Q: What does r²SCAN+rVV10 give for SiF2 adsorbed on bare Ru(0001) (coverage 0.99 per nm², intact)?
A: The adsorbate charge state from Bader charge analysis (net charge, electron gain negative) is 0.22 e and the change in surface work function due to the adsorbate is 0.40 eV.

Task: estimate the r²SCAN result for an O atom (bonded to 2 In and 1 Ga; to 3 In and 1 Ga without the defect; 3.22 Å from the defect) at an O vacancy holding two H (charge +2; as one H on metal and a hydroxyl; the missing O was bonded to 2 In and 1 Ga; nearest metals Ga at 1.8 Å, In at 2.4 Å, Zn at 2.9 Å, In at 3.0 Å and In at 3.7 Å) in amorphous InGaZnO4 (cooled at 270 K/ps) (remark: not checked against measurements; a learned potential made the glass; without the cell's charged background, about 0.2 eV higher per unit of positive charge; with the core hole its sign may differ).
Answer: initial-state chemical shift of the O 1s binding energy from its mean in the defect-free film 0.74 eV and initial-state O 1s core-level binding energy shift relative to the same atom in the defect-free structure 0.36 eV

Task: estimate the optB88-vdW//rev-vdW-DF2 result for the CCO/Rh(211) adsorption system (remark: the same calculation in rev-vdW-DF2 missed its lab check).
Answer: formation energy E_f with respect to gaseous CH₄, H₂O and H₂ 2.52 eV

Task: estimate the ωB97M-V//r²SCAN+rVV10 result for CF₃ adsorbed on silicon (100)-(2×1) terminated with one H per dimer atom (molecular adsorbate, areal density 0.85 nm⁻²) (remark: not checked against measurements; at best metastable, as a reacted form is lower in r2SCAN+rVV10; a bond of the surface opens).
Answer: ΔE_ads (negative means binding) -0.97 eV

Q: What does HSE06 on r²SCAN geometries give for an O atom (bonded to 2 In and 2 Zn at 1.96 to 2.18 Å) in amorphous InZnO_x (In/Zn = 1/5) (quenched sample no. 1, free of defects) (remark: such values missed their lab check; a learned potential made the glass)?
A: The ¹⁷O quadrupole coupling constant (C_Q) is 1.74 MHz.

Q: What does r²SCAN give for cleavage on the (100) plane of HfO₂ [No. 14] (isostructural with baddeleyite, a < b < c, beta = 100 deg, cleavage plane between adjacent O layers 0.72 Å apart in the bulk) (remark: on a k-mesh that may miss the band edges)?
A: The calculated band gap at a rigid opening of 0.15 Å is 4.18 eV, the calculated band gap at a rigid opening of 0.3 Å is 3.90 eV, the calculated band gap at a rigid opening of 0.45 Å is 3.70 eV, the calculated band gap at a rigid opening of 0.6 Å is 3.57 eV, the calculated band gap at a rigid opening of 0.8 Å is 3.45 eV and the calculated band gap at a rigid opening of 1.05 Å is 3.38 eV.

Q: What does PBEsol on HSE06 geometries give for O on As's site with added H (charge +2; 3.0 Å into the In0.5Ga0.5As from the interface; nearest its centre are H at 0.5 Å, O at 0.5 Å and Ga at 2.1 Å) in a stack of Al2O3 on As-terminated In0.5Ga0.5As(001) (remark: atoms' shifts narrowly missed their lab check; one small model of the interface; the alloy is an ordered stand-in)?
A: The defect-induced Ga 2p core-level binding-energy shift without final-state effects, for an individual atom 2.1 Å from the defect centre is 0.28 eV, the defect-induced In 3d core-level binding-energy shift without final-state effects, for an individual atom 2.6 Å from the defect centre is 0.56 eV, the defect-induced As 3d core-level binding-energy shift without final-state effects, for an individual atom 3.2 Å from the defect centre is 0.48 eV, the defect-induced As 3d core-level binding-energy shift without final-state effects, for an individual atom 3.3 Å from the defect centre is 0.33 eV, the defect-induced Ga 2p core-level binding-energy shift without final-state effects, for an individual atom 3.3 Å from the defect centre is 0.80 eV and the defect-induced As 3d core-level binding-energy shift without final-state effects, for an individual atom 3.8 Å from the defect centre is 0.36 eV.

Q: What does HSE06 on r²SCAN+rVV10 geometries give for Si-doped tetragonal HfO₂ (P42/nmc) with 6.25% of the cation sites substituted (in-plane cell vectors of the polar phase's (001) plane scaled by -2% biaxial strain, own orientation of lowest energy, one special quasi-random Hf₃₀Si₂O₆₄ cell) (remark: not checked against measurements; the tetragonal cell is distorted, and is tetragonal only on average)?
A: The ΔE_HOMO relative to the polar Pca2_1 film, aligned at the anions is -0.14 eV and the ΔE_C relative to the polar Pca21 film (aligned at the anions) is 0.03 eV.